With PBEsol on HSE06 geometries, we obtain for the C–Ca complex (C(O)–Ca(Hf)) in monoclinic hafnium oxide (P21/c) (charge 0, spin 1, on the O site with 3 Hf at a mean 2.08 Å, about C1 symmetry, nucleus: Ca with 6 O at 2.16 to 2.36 Å and 1 C at 2.42 Å, part of the defect, 2.42 Å from the atom with the most spin) a quadrupole coupling eQVzz/h of ⁴³Ca of -2.76 MHz and a net spin on the atom (in its Voronoi cell) of 0.045 electrons.

Calculations on an O atom (neighbours In at 2.13 Å (which has 6 O), In at 2.17 Å (6 O), In at 2.21 Å (5 O), In at 2.31 Å (6 O); 2.37 Å from the defect) at an O vacancy holding one H (charge +1; as H on metal; the missing O was bonded to 4 In; nearest metals In at 2.0 Å, In at 2.4 Å, In at 2.5 Å, In at 2.6 Å and In at 3.4 Å) in non-crystalline In2O3 with LAK on r2SCAN geometries (remark: such values missed their lab check; a learned potential made the glass) yield a quadrupole coupling C_Q of ¹⁷O of 0.98 MHz and a field-gradient asymmetry η of 0.28.